Calculated properties

- diamond cubic Si, Pd_Si defect: HSE06 E_ZPL (hole capture, initial charge -1) 0.89 eV
- α-quartz SiO2, Re_Si defect: r²SCAN with HSE06 band edges zero-phonon line (ZPL) for electron capture at q = +1 3.90 eV, Franck-Condon shift dFC for capture of an electron by a center of charge +1 1.32 eV, average phonon energy for electron capture in charge state +1 84 meV, classical electron capture barrier for charge state +1 1.25 eV, free-to-bound emission linewidth at 300 K (electron capture in charge state +1) 0.82 eV